{"formula": "α-Al2O3", "sg": "R-3c", "case": "Zr_Al-Zr_Al pair, in its lowest form at each charge", "xc": "DD-r2SCAN", "remark": "the supercell may bias an open shell's anisotropy; not checked against measurements", "dE_f/dε_∥ ((001) biaxial strain, tension positive, charge state -1, EF = E_VBM) [meV/%]": -754, "lowest slope of formation energy vs. tensile strain among defect orientations, uniaxial stress along [100], charge -1, Fermi level at the valence band maximum [meV/%]": -313, "upper limit over orientations of the formation energy vs. tensile strain slope, uniaxial stress along [100], charge -1, Fermi energy at the valence band edge [meV/%]": -239}
{"formula": "Si", "case": "C_i-Zn_Si pair, net spin 0 μB at charge 0 and 1 μB at charge -1, in a metastable form at charge 0", "xc": "DD-r2SCAN", "remark": "the same atoms are lower as another defect", "generalised configuration coordinate offset ΔQ between the 0 and -1 charge states [amu^½ Å]": 0.79, "largest shift in atomic position between the relaxed 0 and -1 charge states [Å]": 0.10}
{"formula": "CaF2", "sg": "Fm-3m", "case": "O on F's site next to Y on Ca's site, charge 0, C3v symmetry, local vibrational mode: the 2nd highest of 2, 2-fold degenerate", "xc": "HSE06 at r2SCAN's lattice", "remark": "may lie within the host's longitudinal optical band", "harmonic vibrational frequency [cm^-1]": 454}
{"formula": "surface reaction Si2H6(ad) → SiH3SiH2(ad) + H(ad) on the Si termination of tetragonal WSi2(112) in the presence of preadsorbed Si (9.6 atoms per nm²)", "case": "1.24 nm² cell", "xc": "rev-vdW-DF2", "remark": "the surface itself rearranges", "TS Si···H distance (bond cleavage) [Å]": 1.67, "transition-state imaginary-mode wavenumber with immobile slab atoms, sign dropped [cm^-1]": 172, "net Bader charge of the adsorbate at the transition state [e]": -0.25, "change in forward activation energy on including zero-point energy [eV]": -0.07}
{"formula": "SnF4(001)", "case": "reaction Sn(NMe2)2* + F* + HNMe2(g) → Sn(NMe2)3* + HF(g) at a top Sn atom (originally bonded to 6 F), 1.65 nm² cell", "xc": "r2SCAN+rVV10", "remark": "not checked against measurements; a state may be metastable", "energy change on ligand uptake [eV]": 0.99}
{"formula": "NbAl3", "sg": "I4/mmm", "case": "D022 structure, in compression along [100], other stresses relaxed", "xc": "r²SCAN", "(V − V0)/V0 at 0.8% strain in compression [%]": -0.4, "(V − V0)/V0 at 2% strain in compression [%]": -1.0, "(V − V0)/V0 at 4% strain in compression [%]": -2.0, "(V − V0)/V0 at 6% strain in compression [%]": -2.9, "(V − V0)/V0 at 8% strain in compression [%]": -3.6, "(V − V0)/V0 at 10% strain in compression [%]": -4.1}
{"formula": "gaseous SiMe2(nBu)", "case": "name: butyldimethylsilicon", "xc": "G0W0@ωB97X-D3(BJ)//ωB97X-D3(BJ)", "remark": "not checked against measurements", "negative of the energy of occupied level 1 relative to vacuum, counted from the highest, degenerate levels grouped [eV]": 7.4, "negative of the energy of occupied level 2 relative to vacuum, counted from the highest, degenerate levels grouped [eV]": 10.4, "negative of the energy of occupied level 3 relative to vacuum, counted from the highest, degenerate levels grouped [eV]": 10.9, "negative of the energy of occupied level 4 relative to vacuum, counted from the highest, degenerate levels grouped [eV]": 11.8, "negative of the energy of occupied level 5 relative to vacuum, counted from the highest, degenerate levels grouped [eV]": 12.1, "negative of the energy of occupied level 6 relative to vacuum, counted from the highest, degenerate levels grouped [eV]": 12.2}
{"formula": "low quartz (SiO2)", "case": "Os_Si defect, charge -1, spin 3/2, about C2 symmetry, nucleus: O with 2 Si at 1.60 to 1.62 Å, 4.36 Å from the atom with the most spin, mean of 2 alike", "xc": "r2SCAN on HSE06 geometries", "remark": "in a test radical the isotropic part was over 25% off the all-electron value", "¹⁷O isotropic hyperfine coupling constant [MHz]": -0.62, "anisotropic part b of the ¹⁷O hyperfine interaction (A∥ = a_iso + 2b) [MHz]": -0.18}
{"formula": "a shorted capacitor of wurtzite Ga0.67Sc0.33N (0001) between Al-ended IrAl(001) electrodes", "case": "8 cation planes thick, ordered alloy with zigzag chains of the rarer cation, CsCl-type IrAl strained to fit the film, abrupt single-domain model", "xc": "RPBE on r2SCAN+rVV10 geometries", "remark": "the same calculation in r2SCAN+rVV10 missed its lab check; includes any change in the interface's bonding", "n-type SBH difference between polarization states (away from minus toward the electrode) [eV]": -1.16}
{"formula": "InGaZnO4 quenched into the amorphous state at 270 K ps⁻¹", "case": "O atom (bonded to 1 In, 1 Ga and 2 Zn; to 1 In, 1 Ga and 1 Zn without the defect; 2.52 Å from the defect) at an O vacancy with one H 3.0 Å away (charge -1; as H on metal; the missing O was bonded to 1 In, 1 Ga and 1 Zn; the metals nearest to the vacant site are Zn at 1.6 Å, In at 2.0 Å, Ga at 2.5 Å, Zn at 3.1 Å and Zn at 3.5 Å)", "xc": "r²SCAN", "remark": "not checked against measurements; a learned potential made the glass; it may ionize in a larger cell; metals trap two of the electrons, and in HSE06 such forms are almost never as stable as charge +1; includes a lasting rearrangement of the glass; without the cell's charged background, about 0.2 eV higher per unit of positive charge; with the core hole its sign may differ", "initial-state chemical shift of the O 1s binding energy from its mean in the defect-free film [eV]": -0.22, "ΔEB(O 1s, initial state) with respect to the same site in the defect-free cell [eV]": 0.32}
{"formula": "gas-phase dissociative electron attachment e⁻ + ScCl2(OtBu) → ScCl(OtBu) + Cl⁻", "xc": "B2GP-PLYP-D3(BJ)//ωB97X-D3(BJ)", "remark": "not checked against measurements", "thermochemical reaction threshold ΔE(0 K) [eV]": 1.77}
{"formula": "Sn4Ni3", "sg": "C2/m", "case": "Ni3Sn4-type structure, axes b < c < a, β = 105°, in tension along [100], other stresses relaxed", "xc": "r²SCAN", "true stress at 1% tensile strain [GPa]": 1.46, "true stress at 2.5% tensile strain [GPa]": 3.51, "true stress at 5% tensile strain [GPa]": 6.67, "true stress at 7.5% tensile strain [GPa]": 9.34, "true stress at 10% tensile strain [GPa]": 11.3, "true stress at 12.5% tensile strain [GPa]": 12.3}
{"formula": "GaSb (F-43m) with Sn on 3.12% of the Sb sites (5.5×10²⁰ cm⁻³)", "case": "periodic array of neutral dopants, at the undoped r2SCAN+rVV10 lattice, no spin-orbit coupling", "xc": "TASK on r2SCAN geometries", "remark": "not checked against measurements", "εv − εF for the undoped host with a jellium background at matched hole concentration [eV]": 0.272}
{"formula": "Pca2₁ HfO2 with 6.25% Sc on cation sites and 3.12% H on anion sites", "case": "stress-free, one quasi-random Hf30Sc2O62H2 cell", "xc": "r2SCAN+rVV10", "average Born effective charge of Sc [e]": 3.88, "average Born effective charge of Hf [e]": 5.18, "average Born effective charge of O [e]": -2.60, "average Born effective charge of H [e]": -0.97}
{"formula": "pristine β-Ga2O3(010)", "case": "band of the Ga-O stretch of O bonded to Ga and Mo (one mode per cell) at the reacting site after the step MoO2Cl2 → MoO2Cl* + Cl*, 1.4 nm² cell", "xc": "r2SCAN+rVV10", "remark": "other bonds also changed, which the equation doesn't show; the product may have lower forms", "average interatomic distance in the bonds that stretch [Å]": 1.891, "Cartesian interatomic force constant along the bond [eV/Å²]": 8.1}
{"formula": "4H-SiC", "case": "N_C-As_Si pair, in its lowest form at each charge", "xc": "HSE", "remark": "not checked against measurements", "lowest principal value of the force dipole tensor at defect charge q = 0 (positive when it dilates the crystal) [eV]": 0.1, "P2 (q = 0), elastic dipole tensor eigenvalue with P1 ≤ P2 ≤ P3 (positive for expansion) [eV]": 1.5, "P1 in the 0 charge state (elastic dipole principal values ordered P1 ≥ P2 ≥ P3, positive for dilatation of the crystal) [eV]": 21.2}
{"formula": "Al2Au", "sg": "Fm-3m", "case": "anti-site disordering, long-range order parameter 0.00, where 1 is ordered and 0 random", "xc": "GGA-PBEsol", "remark": "the lattice partly rebuilt itself on relaxing; a cell changed shape, which a film might not allow; not fully relaxed", "density of states at the Fermi level [states/(eV atom)]": 0.31, "per-atom energy increase over the pristine crystal [eV/atom]": 0.274}
{"formula": "free-standing HfO2 slab (parent phase: monoclinic P21/c, orientation: (-111), cation layers: 5)", "case": "with 1 HF taken up on each face per 44 Å² cell", "xc": "r2SCAN+rVV10", "remark": "not checked against measurements; sensitive to the arrangement of H; the k-mesh can miss a band edge", "IP (average of both sides) [eV]": 6.94, "EA (average of both surfaces) [eV]": 2.23}
{"formula": "hydrolytic Si–O bond scission of Si(OH)2–O in cyclic Si(OH)2O(SiH2O)4 (cluster model for SiO2), aided by NH3, in water", "case": "3 further explicit waters, etchant at 1 mol/L, associative path", "xc": "ωB97M-V/SMD//B3LYP-D4", "remark": "this method missed its lab check", "Gibbs free energy barrier at 25 °C (largest rise from the reactants or any preceding minimum) [kJ mol⁻¹]": 55.6, "lg(k/s⁻¹) per bond from Eyring theory at 25 °C and c(etchant) = 1 mol/L": 3.1, "dilute-limit log k at 25 °C (k = second-order Eyring rate constant per bond in M⁻¹ s⁻¹)": 3.1}
{"formula": "amorphous form of In2O3", "case": "O atom (bonded to 4 In; 3.47 Å from the defect) at interstitial H (charge -1; as a hydroxyl; nearest metals In at 2.6 Å, In at 2.7 Å, In at 2.7 Å, In at 2.7 Å and In at 2.9 Å)", "xc": "LAK on r2SCAN geometries", "remark": "such values missed their lab check; a learned potential made the glass; it may ionize in a larger cell; metals trap two of the electrons, and in HSE06 such forms are almost never as stable as charge +1", "C_Q(¹⁷O) [MHz]": -1.43}
{"formula": "reaction in which OH⁻, accompanied by N(CH3)4⁺, splits the Si–N bond of the silicon nitride model fragment SiH(OH)2-NHSiH3 in an aqueous medium", "case": "3 further explicit waters, etchant at 1 mol/L, its parts already together, associative path", "xc": "LC-ωPBE-D3(BJ)/SMD//B3LYP-D4", "remark": "this method missed its lab check", "reactant-complex free energy at 25 °C, referenced to the free reactants [kJ mol⁻¹]": -18.1, "free energy of the Si–O bond-forming transition state TS1 relative to the isolated reactants at 25 °C [kJ mol⁻¹]": 37.8, "relative Gibbs energy of the intermediate adduct (25 °C, separated reactants taken as zero) [kJ mol⁻¹]": 1.9, "Gibbs free energy of TS2 (Si–N bond cleavage with 2 H transfers) relative to the separated reactants at 25 °C [kJ mol⁻¹]": 42.0, "product-complex free energy at 25 °C, referenced to the free reactants [kJ mol⁻¹]": -35.8}
{"formula": "CF2 adsorbed on bare anatase TiO2(001)", "case": "coverage 0.78 per nm², reacted: split into CF (on O and Ti) and F (on Ti), 1 C-F bond opened", "xc": "RPBE-D3//r2SCAN+rVV10", "remark": "not checked against measurements; the real surface's reconstruction is left out; the surface is metastable, as it has a lower form; other products may be lower", "reactive adsorption energy E_ads vs. gas-phase adsorbate (more negative = stronger binding) [eV]": -3.16}
{"formula": "antipolar orthorhombic (Pbca) Hf0.5Zr0.5O2 with Ba on 3.12% of the cation sites and compensating vacancies on 1.56% of the O sites", "case": "clamped to the polar phase's (111) plane at -1% biaxial strain, in its own lowest orientation, one quasi-random Zr16Hf15BaO63 cell", "xc": "HSE06 on r2SCAN+rVV10 geometries", "remark": "not checked against measurements", "total energy relative to the ferroelectric orthorhombic (Pca2_1) film [meV per formula unit]": -18.6}
{"formula": "gallium zinc oxide (amorphous, 1 Ga per 1 Zn)", "case": "O atom (bonded to 2 Ga and 1 Zn; 2.92 Å from the defect) at an O vacancy with one H 2.5 Å away (charge -1; as H on metal; the missing O was bonded to 1 Ga and 2 Zn; the metals nearest to the vacant site are Ga at 1.6 Å, Zn at 1.7 Å, Zn at 2.2 Å, Ga at 2.9 Å and Ga at 3.3 Å)", "xc": "LAK on r2SCAN geometries", "remark": "such values missed their lab check; a learned potential made the glass; metals trap two of the electrons; the sign means little, as η is near 1", "C_Q(¹⁷O) [MHz]": 4.03}
{"formula": "bare NiAl(110)", "case": "ordered monolayer of the phosphonic acid C12H27O3P (R-PO(OH)2 → RPO3* + H2, R = dodecyl)", "xc": "BEEF-vdW on rev-vdW-DF2 geometries", "remark": "this kind of calculation missed its lab check; at one density or more, the molecules pull a cation off the surface, and may etch it", "surface coverage giving the lowest energy per molecule, out of 3.46 and 4.33 [molecules/nm²]": 3.46}
{"formula": "Al2O3/Al0.25Ga0.75N(0001)", "case": "O atom (bonded to 3 Al at 1.84 to 1.86 Å; 2.7 Å from the defect's centre; 5.0 Å into the amorphous Al2O3 from the interface at the Ga face (0001) of Al0.25Ga0.75N) at an O vacancy (charge +2; 3.6 Å into the amorphous Al2O3 from the interface at the Ga face (0001) of Al0.25Ga0.75N) in a stack", "xc": "HSE06 ΔSCF", "remark": "atoms' shifts narrowly missed their lab check; one small model of the interface; the glass has partly ordered; includes a wider rearrangement of the stack", "O 1s XPS peak shift toward higher binding energy from the average position inside the amorphous Al2O3 before the defect is introduced [eV]": 1.04}
{"formula": "solid Fe(C6H6O)(CO)3 (C6H6O has SMILES C=c1ccoc1=C)", "case": "molecular crystal, space group P2/c, 4 formula units per primitive cell", "xc": "rev-vdW-DF2", "mean distance between bonded iron and carbon atoms [Å]": 1.963, "minimum intermolecular O–H distance [Å]": 2.30, "shortest intermolecular d(C···C) [Å]": 3.35, "minimum intermolecular C–H distance [Å]": 2.85, "minimum intermolecular Fe–O distance [Å]": 3.98}
{"formula": "decomposition of CH3I* to CH3* and I* on the Sc/Si-terminated (010) surface of ScSi indexed with c < a < b", "xc": "optB88-vdW//rev-vdW-DF2", "remark": "the same calculation in rev-vdW-DF2 missed its lab check", "Ea from the adsorbed reactant [eV]": 0.07, "apparent activation energy relative to the gas-phase reactant [eV]": -0.89}
{"formula": "monoclinic ZrO2", "case": "V_O-Cl_O pair, charge +2, spin 1/2, on the O site with 3 Zr at a mean 2.09 Å and the O site with 3 Zr at a mean 2.09 Å, about C1 symmetry, nucleus: Cl with 4 Zr at 2.43 to 3.01 Å and 4 O at 2.70 to 2.77 Å, part of the defect, 3.88 Å from the atom with the most spin", "xc": "PBEsol on HSE06 geometries", "remark": "the isotropic part lacks core polarization; in a test radical the isotropic part was over 25% off the all-electron value", "Fermi contact term for ³⁵Cl [MHz]": 32.6, "anisotropic HFCC b for ³⁵Cl (A∥ = a_iso + 2b) [MHz]": 3.60}
{"formula": "VSi2", "sg": "P6222", "case": "unsupported nanowire of diameter 0.61 nm with its axis along [0001], made, 15 atoms per repeat, as V5Si10", "xc": "r²SCAN", "remark": "partly reconstructed from the ideal cut; magnetic here, unlike the bulk, perhaps spuriously; functionals differ widely on its moments; its moments gain little, and may vanish with more k-points", "density of states at the Fermi level [states/(eV atom)]": 0.274}
{"formula": "clean (10-10) surface of GaN", "case": "C atom (in C5HF6O2; bonded to 3 F and C; C-F 1.31 to 1.47 Å, C-C 1.50 Å) of reacted hexafluoroacetylacetone (enol) (split into C5HF6O2 (on Ga and N) and H (on N)), coverage 1.01 per nm²", "xc": "PBEsol ΔSCF on r2SCAN+rVV10 geometries", "remark": "not checked against measurements; other products may be lower; less sure, as electrons probably drifted into a level that the hole pulls down", "C 1s core-level shift (CLS) referenced to C in gas-phase hfacH bound to 3 F and C with bond lengths to heavy atoms of 1.34, 1.34, 1.34 and 1.52 Å [eV]": -1.74}
{"formula": "splitting of Ru(CH2CHCHCH2)(CO)3* into Ru(CO)3* and CH2CHCHCH2* on the (0001) face of ruthenium with preadsorbed hydrogen at 10.1 × 10¹⁴ cm⁻²", "case": "1.59 nm² cell", "xc": "harmonic transition-state theory on RPBE//rev-vdW-DF2", "remark": "a ligand is bound by another atom than usual; the barrier may be too high, as the path starts above the reactants' lowest state; the search may have missed a lower arrangement of the layer; no saddle was found on the path; may be too fast, as any rise to the separated fragments isn't counted", "log10 of the forward rate constant in s⁻¹ at 200 °C": 7.5, "log10 of the forward rate constant in s⁻¹ at 300 °C": 8.8, "log10 of the forward rate constant in s⁻¹ at 400 °C": 9.7}